compound, space group, theory, result
PtAlTaO6, P4_2nm, r2SCAN, number of 5d electrons per platinum atom in filled states 7.6; centre of gravity of the occupied Pt 5d states with respect to the top of the valence band -3.77 eV; number of 3p electrons per aluminum atom in filled states 0.6; centre of gravity of the occupied Al 3p states with respect to the top of the valence band -5.08 eV; number of 5d electrons per tantalum atom in filled states 2.3; centre of gravity of the occupied Ta 5d states with respect to the top of the valence band -4.78 eV
Rh4Ge3As, Pm, r2SCAN, number of 4d electrons per rhodium atom in filled states 8.3; occupied Rh 4d band center relative to the Fermi level -2.78 eV; number of 4s electrons per germanium atom in filled states 1.4; occupied Ge 4s band center relative to the Fermi level -9.01 eV; number of 4p electrons per germanium atom in filled states 2.6; occupied Ge 4p band center relative to the Fermi level -3.74 eV
La2AuGa7, P-4m2, r2SCAN, number of 4s electrons per gallium atom in filled states 1.0; occupied Ga 4s band center relative to the Fermi level -7.06 eV; number of 4p electrons per gallium atom in filled states 2.1; occupied Ga 4p band center relative to the Fermi level -3.73 eV
α-Mn-type Ti5Re24, -, r2SCAN, number of 3d electrons per titanium atom in filled states 2.8; occupied Ti 3d band center relative to the Fermi level -2.24 eV; number of 5d electrons per rhenium atom in filled states 5.9; occupied Re 5d band center relative to the Fermi level -3.41 eV
LuP3O9, Cc, r2SCAN, number of 5d electrons per lutetium atom in filled states 1.1; centre of gravity of the occupied Lu 5d states with respect to the top of the valence band -3.42 eV; number of 4f electrons per lutetium atom in filled states 14; centre of gravity of the occupied Lu 4f states with respect to the top of the valence band -1.11 eV; number of 3p electrons per phosphorus atom in filled states 1.1; centre of gravity of the occupied P 3p states with respect to the top of the valence band -5.70 eV
Nd2NiO4, I4/mmm, r2SCAN+U, number of 5d electrons per neodymium atom in filled states 1.3; centre of gravity of the occupied Nd 5d states with respect to the top of the valence band -3.82 eV; number of 3d electrons per nickel atom in filled states 8.2; centre of gravity of the occupied Ni 3d states with respect to the top of the valence band -2.91 eV; number of 2p electrons per oxygen atom in filled states 5.0; centre of gravity of the occupied O 2p states with respect to the top of the valence band -3.37 eV
YNiGa, Pnma, r2SCAN, number of 4p electrons per gallium atom in filled states 2.5; occupied Ga 4p band center relative to the Fermi level -2.34 eV
Ta7Nb2Pd, P-1, r2SCAN, number of 5d electrons per tantalum atom in filled states 4.0; occupied Ta 5d band center relative to the Fermi level -1.87 eV; number of 4d electrons per niobium atom in filled states 4.3; occupied Nb 4d band center relative to the Fermi level -1.73 eV; number of 4d electrons per palladium atom in filled states 9.1; occupied Pd 4d band center relative to the Fermi level -3.86 eV